We ran DFT-r2SCAN on Y4SiS3 [I4/mmm] (spin-orbit: if heavy) and found that its resistivity at 300 K of a square wire 8 nm wide in r2SCAN, with any correction for spin-orbit coupling is 34.7 μΩ cm.
We ran DFT-r2SCAN on NbMoN2 [P-6m2] (spin-orbit: if heavy) and found that its resistivity at 300 K of a square wire 8 nm wide in r2SCAN, with any correction for spin-orbit coupling is 32.5 μΩ cm.
We ran DFT-r2SCAN on Al3Ge2NiSc3 [P-62m, no. 189] (spin-orbit: if heavy) and found that its resistivity at 300 K of a square wire 8 nm wide in r2SCAN, with any correction for spin-orbit coupling is 45.8 μΩ cm.
When N4Sc4Zr [I4/m, no. 87] is calculated with DFT-r2SCAN, the resistivity at 300 K of a square wire 8 nm wide in r2SCAN, with any correction for spin-orbit coupling is 47.7 μΩ cm, the Drude lifetime of the electrons at 300 K in r2SCAN, with any correction for spin-orbit coupling is 16.3 fs, the phonon-limited resistivity at 77 K by Ziman's formula is 1.32 μΩ cm, the plasma energy in r2SCAN, with any correction for spin-orbit coupling is 3.33 eV, the rise of the phonon-limited resistivity with temperature at 300 K in r2SCAN, with any correction for spin-orbit coupling is 0.485 % per K and the ratio of the highest to the lowest resistivity by direction in r2SCAN, with any correction for spin-orbit coupling is 1.65.
We ran DFT-r2SCAN on Ga2GeNi3 [P6/mmm, no. 191] (spin-orbit: if heavy) and found that its resistivity at 300 K of a square wire 8 nm wide in r2SCAN, with any correction for spin-orbit coupling is 10.8 μΩ cm.
When MgN3Ti2 [P-3m1, no. 164] (spin-orbit: if heavy) is calculated with DFT-r2SCAN, the resistivity at 300 K of a square wire 8 nm wide in r2SCAN, with any correction for spin-orbit coupling is 64.1 μΩ cm.
We ran DFT-r2SCAN on Ni2InAs [Pmmn] (spin-orbit: if heavy) and found that its resistivity at 300 K of a square wire 8 nm wide in r2SCAN, with any correction for spin-orbit coupling is 16.7 μΩ cm.
When Al5SiZr2 [P21/m, no. 11] is calculated with DFT-r2SCAN, the resistivity at 300 K of a square wire 8 nm wide in r2SCAN, with any correction for spin-orbit coupling is 28.4 μΩ cm, the Drude lifetime of the electrons at 300 K in r2SCAN, with any correction for spin-orbit coupling is 23.9 fs, the phonon-limited resistivity at 77 K by Ziman's formula in r2SCAN, with any correction for spin-orbit coupling is 1.39 μΩ cm, the plasma energy in r2SCAN is 3.95 eV, the rise of the phonon-limited resistivity with temperature at 300 K in r2SCAN, with any correction for spin-orbit coupling is 0.396 % per K and the ratio of the highest to the lowest resistivity by direction in r2SCAN, with any correction for spin-orbit coupling is 1.07.
When Ru3ScTi2 [P4/mmm, no. 123] (spin-orbit: if heavy) is calculated with DFT-r2SCAN, the resistivity at 300 K of a square wire 8 nm wide in r2SCAN, with any correction for spin-orbit coupling is 18.5 μΩ cm.
We ran DFT-r2SCAN on GeRh8Si2Zn [Pm, no. 6] (spin-orbit: if heavy) and found that its resistivity at 300 K of a square wire 8 nm wide in r2SCAN, with any correction for spin-orbit coupling is 67.6 μΩ cm.
When ScZr2B2N2 [R-3m] (spin-orbit: if heavy) is calculated with DFT-r2SCAN, the resistivity at 300 K of a square wire 8 nm wide in r2SCAN, with any correction for spin-orbit coupling is 27.3 μΩ cm.
When B4MgTi [P6/mmm, no. 191] (spin-orbit: if heavy) is calculated with DFT-r2SCAN, the resistivity at 300 K of a square wire 8 nm wide in r2SCAN, with any correction for spin-orbit coupling is 18.4 μΩ cm.
When Co3LiNi4Si14 [Immm, no. 71] (spin-orbit: if heavy) is calculated with DFT-r2SCAN, the resistivity at 300 K of a square wire 8 nm wide in r2SCAN, with any correction for spin-orbit coupling is 28.3 μΩ cm.
When B2GaTi2 [P-6m2, no. 187] (spin-orbit: if heavy) is calculated with DFT-r2SCAN, the resistivity at 300 K of a square wire 8 nm wide in r2SCAN, with any correction for spin-orbit coupling is 24.9 μΩ cm.
We ran DFT-r2SCAN on Nb2Zn3Ga3 [Fmmm] (spin-orbit: if heavy) and found that its resistivity at 300 K of a square wire 8 nm wide in r2SCAN, with any correction for spin-orbit coupling is 28.5 μΩ cm.
When P2SSc3 [P63/mmc, no. 194] (spin-orbit: if heavy) is calculated with DFT-r2SCAN, the resistivity at 300 K of a square wire 8 nm wide in r2SCAN, with any correction for spin-orbit coupling is 26.4 μΩ cm.
We ran DFT-r2SCAN on Co2GaGe2Ni [Cmmm, no. 65] (spin-orbit: if heavy) and found that its resistivity at 300 K of a square wire 8 nm wide in r2SCAN, with any correction for spin-orbit coupling is 4.9 μΩ cm.
When ScZr4C4O [I4/m] (spin-orbit: if heavy) is calculated with DFT-r2SCAN, the resistivity at 300 K of a square wire 8 nm wide in r2SCAN, with any correction for spin-orbit coupling is 26.3 μΩ cm.
We ran DFT-r2SCAN on Al5Ti3Zn4 [Pmmm, no. 47] (spin-orbit: if heavy) and found that its resistivity at 300 K of a square wire 8 nm wide in r2SCAN, with any correction for spin-orbit coupling is 24.0 μΩ cm.
We ran DFT-r2SCAN on CCr2Mo [Cmcm, no. 63] and found that its resistivity at 300 K of a square wire 8 nm wide in r2SCAN, with any correction for spin-orbit coupling is 38.3 μΩ cm, its Drude lifetime of the electrons at 300 K in r2SCAN, with any correction for spin-orbit coupling is 7.1 fs, its phonon-limited resistivity at 77 K by Ziman's formula in r2SCAN, with any correction for spin-orbit coupling is 4.24 μΩ cm, its plasma energy in r2SCAN, with any correction for spin-orbit coupling is 3.81 eV, its rise of the phonon-limited resistivity with temperature at 300 K is 0.411 % per K and its ratio of the highest to the lowest resistivity by direction in r2SCAN, with any correction for spin-orbit coupling is 3.25.
When B2NbSZr [P3m1, no. 156] (spin-orbit: if heavy) is calculated with DFT-r2SCAN, the resistivity at 300 K of a square wire 8 nm wide in r2SCAN, with any correction for spin-orbit coupling is 29.8 μΩ cm.
We ran DFT-r2SCAN on Co2Be9B [R3m] (spin-orbit: if heavy) and found that its resistivity at 300 K of a square wire 8 nm wide in r2SCAN, with any correction for spin-orbit coupling is 41.8 μΩ cm.
When OSc3Zn [Pm-3m, no. 221] is calculated with DFT-r2SCAN, the resistivity at 300 K of a square wire 8 nm wide in r2SCAN, with any correction for spin-orbit coupling is 38.9 μΩ cm, the Drude lifetime of the electrons at 300 K in r2SCAN, with any correction for spin-orbit coupling is 22.6 fs, the phonon-limited resistivity at 77 K by Ziman's formula in r2SCAN, with any correction for spin-orbit coupling is 2.24 μΩ cm, the plasma energy in r2SCAN is 3.02 eV, the rise of the phonon-limited resistivity with temperature at 300 K in r2SCAN, with any correction for spin-orbit coupling is 0.408 % per K and the ratio of the highest to the lowest resistivity by direction in r2SCAN, with any correction for spin-orbit coupling is 1.00.
We ran DFT-r2SCAN on Be2Li5Si2 [P-3m1, no. 164] (spin-orbit: if heavy) and found that its resistivity at 300 K of a square wire 8 nm wide in r2SCAN, with any correction for spin-orbit coupling is 65.7 μΩ cm.